Simulation summary

We ran r2SCAN+U on Cu$_9$O$_2$(SeO$_3$)$_4$Cl$_6$ [P1, No. 1] and found that its energy above hull is 2 meV/atom and its density is 4.14 g/cm³.